Simulation summary

According to r2SCAN+SOC, Zr substituting for Hf (site 3 of 3) in Hf5TiC6 (P4/mmm) (1 in 20) (remark: doubtful: it includes the strain energy of another functional's geometry) has a ΔE_sub of 0.2 eV.

According to HSE, InAuPd4 (100) (C2/m, monoclinic) (film 12.6 angstroms in thickness) (remark: doubtful: it includes the strain energy of another functional's geometry) has a surface energy of 1.4 J/m².